First-principles data

Calculations on B1 ScS with DFT-PBEsol (remark: without LO-TO splitting) yield a highest phonon wavenumber at q = 0 (without LO–TO splitting) of 326 1/cm.